Simulation summary

amorphous 3:1:1 indium-gallium-zinc oxide, O atom (neighbours Ga at 1.86 Å (which has 4 O), In at 2.12 Å (5 O), In at 2.37 Å (6 O); 2.2 Å from the defect) at an O vacancy (charge +2; the missing O was bonded to 2 In and 1 Ga; nearest metals Ga at 1.9 Å, In at 2.2 Å, In at 2.2 Å, In at 3.4 Å and In at 3.8 Å), 1 eV broadening applied, energy calibrant: measured ZnO peak; r2SCAN with half a core hole (remark: not checked against measurements; a learned potential made the glass; includes a lasting rearrangement of the glass); oxygen K-edge photoabsorption cross section at peak 1 of 4: 1.46 Mb; σ_abs at O K-edge peak 2 of 4: 0.72 Mb; O K-edge XANES intensity at the top of peak 3 of 4 (as a cross section): 0.57 Mb; O K-edge XAS intensity at the top of peak 4 of 4 (as a cross section): 0.49 Mb
amorphous In-Zn oxide (In:Zn = 1:1), O atom (neighbours Zn at 1.96 Å (which has 4 O), In at 2.12 Å (5 O), In at 2.13 Å (5 O), In at 2.23 Å (5 O); 3.53 Å from the defect) at an O vacancy (charge +2; the missing O was bonded to 4 In; nearest metals In at 1.8 Å, In at 2.3 Å, In at 2.7 Å, In at 2.7 Å and In at 3.4 Å), 1 eV broadening, energy scale calibrated to ZnO's measured peak; r2SCAN with a full core hole (remark: not checked against measurements; a learned potential made the glass; the structure isn't a minimum in HSE06; includes a lasting rearrangement of the glass); oxygen K-edge photoabsorption cross section at peak 1 of 2: 1.12 Mb; σ_abs at O K-edge peak 2 of 2: 0.88 Mb
amorphous InGaZnO4 (cooled at 270 K/ps), O atom (neighbours Ga at 1.93 Å (which has 6 O), Ga at 1.95 Å (5 O), In at 2.18 Å (5 O)), defect-free, quenched sample 1, 1 eV broadening, energy scale calibrated to ZnO's measured peak; LAK with a full core hole on r2SCAN geometries (remark: not checked against measurements; a learned potential made the glass); oxygen K-edge photoabsorption cross section at peak 1 of 5: 0.77 Mb; σ_abs at O K-edge peak 2 of 5: 0.88 Mb; O K-edge XANES intensity at the top of peak 3 of 5 (as a cross section): 0.83 Mb; O K-edge XAS intensity at the top of peak 4 of 5 (as a cross section): 0.38 Mb; O K-edge XAS intensity at the top of peak 5 of 5 (as a cross section): 0.37 Mb
amorphous In-Ga-Zn oxide (In:Ga:Zn = 10:1:1), O atom (neighbours In at 2.16 Å (which has 6 O), In at 2.19 Å (5 O), In at 2.21 Å (5 O), In at 2.41 Å (6 O); 1.77 Å from the defect) at an O vacancy (charge +2; the missing O was bonded to 3 In; nearest metals In at 1.7 Å, In at 2.3 Å, In at 2.4 Å, In at 3.1 Å and In at 3.3 Å), 1 eV broadening, energy scale calibrated to ZnO's measured peak; LAK with a full core hole on r2SCAN geometries (remark: not checked against measurements; a learned potential made the glass; includes a lasting rearrangement of the glass); oxygen K-edge photoabsorption cross section at peak 1 of 3: 1.21 Mb; σ_abs at O K-edge peak 2 of 3: 0.67 Mb; O K-edge XANES intensity at the top of peak 3 of 3 (as a cross section): 0.59 Mb
amorphous 1:1:4 indium-gallium-zinc oxide, O atom (of a hydroxyl; neighbours Zn at 2.05 Å (which has 4 O), Zn at 2.05 Å (4 O), Zn at 2.15 Å (4 O); H at 0.987 Å; 0.99 Å from the defect) at interstitial H (charge +1; as a hydroxyl; nearest metals Zn at 2.5 Å, Zn at 2.5 Å, Zn at 2.6 Å, Zn at 2.7 Å and Ga at 3.2 Å), 1 eV broadening applied, energy calibrant: measured ZnO peak; LAK with a full core hole on r2SCAN geometries (remark: not checked against measurements; a learned potential made the glass); oxygen K-edge photoabsorption cross section at peak 1 of 3: 1.27 Mb; σ_abs at O K-edge peak 2 of 3: 1.43 Mb; O K-edge XANES intensity at the top of peak 3 of 3 (as a cross section): 0.43 Mb
amorphous 1:2:1 indium-gallium-zinc oxide, O atom (neighbours Ga at 1.91 Å (which has 4 O), Zn at 1.97 Å (5 O), Zn at 2.05 Å (4 O), Zn at 2.10 Å (4 O)), non-defective cell, melt-quench realization 2, spectrum broadened by 1 eV, photon energies calibrated using the experimental ZnO peak; LAK with a full core hole on r2SCAN geometries (remark: not checked against measurements; a learned potential made the glass); oxygen K-edge photoabsorption cross section at peak 1 of 3: 1.13 Mb; σ_abs at O K-edge peak 2 of 3: 0.95 Mb; O K-edge XANES intensity at the top of peak 3 of 3 (as a cross section): 0.43 Mb
amorphous In-Ga-Zn oxide (In:Ga:Zn = 5:1:3), O atom (of a hydroxyl; neighbours In at 2.21 Å (which has 6 O), In at 2.25 Å (5 O), In at 2.37 Å (6 O); H at 1.000 Å; 1.0 Å from the defect) at interstitial H (charge +1; as a hydroxyl; nearest metals Zn at 2.3 Å, In at 2.6 Å, In at 2.7 Å, In at 2.8 Å and In at 2.9 Å), 1 eV broadening, energy scale calibrated to ZnO's measured peak; LAK with a full core hole on r2SCAN geometries (remark: not checked against measurements; a learned potential made the glass); oxygen K-edge photoabsorption cross section at peak 1 of 3: 0.78 Mb; σ_abs at O K-edge peak 2 of 3: 0.76 Mb; O K-edge XANES intensity at the top of peak 3 of 3 (as a cross section): 1.03 Mb
amorphous In-Ga-Zn oxide (In:Ga:Zn = 1:3:6), O atom (neighbours Ga at 1.90 Å (which has 5 O), Zn at 1.91 Å (4 O), Zn at 2.01 Å (5 O), Zn at 2.22 Å (4 O)), defect-free, quenched sample 4, 1 eV broadening, energy scale calibrated to ZnO's measured peak; r2SCAN with half a core hole (remark: not checked against measurements; a learned potential made the glass); oxygen K-edge photoabsorption cross section at peak 1 of 3: 1.33 Mb; σ_abs at O K-edge peak 2 of 3: 0.77 Mb; O K-edge XANES intensity at the top of peak 3 of 3 (as a cross section): 0.89 Mb
amorphous In-Ga-Zn oxide (In:Ga:Zn = 4:1:1), O atom (neighbours In at 2.10 Å (which has 5 O), In at 2.19 Å (6 O), In at 2.27 Å (6 O), In at 2.33 Å (6 O)), defect-free, quenched sample 2, 1 eV broadening, energy scale calibrated to ZnO's measured peak; LAK with a full core hole on r2SCAN geometries (remark: not checked against measurements; a learned potential made the glass); oxygen K-edge photoabsorption cross section at peak 1 of 2: 1.10 Mb; σ_abs at O K-edge peak 2 of 2: 0.68 Mb
amorphous In2O3, O atom (neighbours In at 2.11 Å (which has 5 O), In at 2.12 Å (6 O), In at 2.13 Å (6 O), In at 2.34 Å (6 O)), defect-free, quenched sample 3, 1 eV broadening, energy scale calibrated to ZnO's measured peak; LAK with a full core hole on r2SCAN geometries (remark: not checked against measurements; a learned potential made the glass); oxygen K-edge photoabsorption cross section at peak 1 of 4: 1.18 Mb; σ_abs at O K-edge peak 2 of 4: 0.77 Mb; O K-edge XANES intensity at the top of peak 3 of 4 (as a cross section): 0.80 Mb; O K-edge XAS intensity at the top of peak 4 of 4 (as a cross section): 0.29 Mb
amorphous 1:3:2 indium-gallium-zinc oxide, O atom (neighbours Ga at 1.82 Å (which has 4 O), Ga at 1.91 Å (6 O), Zn at 2.00 Å (5 O)), non-defective cell, melt-quench realization 1, spectrum broadened by 1 eV, photon energies calibrated using the experimental ZnO peak; LAK with a full core hole on r2SCAN geometries (remark: not checked against measurements; a learned potential made the glass); oxygen K-edge photoabsorption cross section at peak 1 of 2: 1.24 Mb; σ_abs at O K-edge peak 2 of 2: 0.60 Mb
amorphous In-Ga oxide (In:Ga = 1:1), O atom (neighbours Ga at 1.91 Å (which has 5 O), In at 2.09 Å (4 O), In at 2.13 Å (5 O); 3.06 Å from the defect) at an O vacancy (charge 0; the missing O was bonded to 2 In and 1 Ga; nearest metals In at 1.8 Å, In at 2.3 Å, Ga at 3.0 Å, Ga at 3.1 Å and Ga at 3.3 Å), 1 eV broadening, energy scale calibrated to ZnO's measured peak; LAK with a full core hole on r2SCAN geometries (remark: not checked against measurements; a learned potential made the glass); oxygen K-edge photoabsorption cross section at peak 1 of 4: 0.51 Mb; σ_abs at O K-edge peak 2 of 4: 0.93 Mb; O K-edge XANES intensity at the top of peak 3 of 4 (as a cross section): 0.68 Mb; O K-edge XAS intensity at the top of peak 4 of 4 (as a cross section): 0.63 Mb
amorphous 2:2:1 indium-gallium-zinc oxide, O atom (neighbours Ga at 1.84 Å (which has 4 O), In at 2.11 Å (5 O), In at 2.16 Å (5 O)), non-defective cell, melt-quench realization 4, spectrum broadened by 1 eV, photon energies calibrated using the experimental ZnO peak; r2SCAN with half a core hole (remark: not checked against measurements; a learned potential made the glass); oxygen K-edge photoabsorption cross section at peak 1 of 2: 0.90 Mb; σ_abs at O K-edge peak 2 of 2: 1.08 Mb
amorphous In-Zn-O with In:Zn = 1:3, O atom (neighbours Zn at 1.93 Å (which has 4 O), Zn at 1.98 Å (4 O), Zn at 2.00 Å (5 O), Zn at 2.18 Å (5 O)), non-defective cell, melt-quench realization 2, spectrum broadened by 1 eV, photon energies calibrated using the experimental ZnO peak; r2SCAN with half a core hole (remark: not checked against measurements; a learned potential made the glass); oxygen K-edge photoabsorption cross section at peak 1 of 2: 0.93 Mb; σ_abs at O K-edge peak 2 of 2: 1.18 Mb
amorphous 1:1:2 indium-gallium-zinc oxide, O atom (neighbours Zn at 2.02 Å (which has 4 O), In at 2.15 Å (5 O), In at 2.15 Å (6 O), In at 2.17 Å (5 O)), non-defective cell, melt-quench realization 2, spectrum broadened by 1 eV, photon energies calibrated using the experimental ZnO peak; LAK with a full core hole on r2SCAN geometries (remark: not checked against measurements; a learned potential made the glass); oxygen K-edge photoabsorption cross section at peak 1 of 3: 0.85 Mb; σ_abs at O K-edge peak 2 of 3: 0.82 Mb; O K-edge XANES intensity at the top of peak 3 of 3 (as a cross section): 0.80 Mb
amorphous In-Ga-Zn oxide (In:Ga:Zn = 3:1:2), O atom (neighbours Zn at 1.89 Å (which has 4 O), Zn at 1.99 Å (5 O), In at 2.15 Å (5 O), In at 2.39 Å (4 O); 3.57 Å from the defect) at an O vacancy (charge 0; the missing O was bonded to 2 In and 1 Ga; nearest metals In at 1.7 Å, In at 1.9 Å, Ga at 2.3 Å, In at 3.3 Å and In at 3.7 Å), 1 eV broadening, energy scale calibrated to ZnO's measured peak; r2SCAN with a full core hole (remark: not checked against measurements; a learned potential made the glass; it may ionize in a larger cell); oxygen K-edge photoabsorption cross section at peak 1 of 3: 1.18 Mb; σ_abs at O K-edge peak 2 of 3: 0.56 Mb; O K-edge XANES intensity at the top of peak 3 of 3 (as a cross section): 0.57 Mb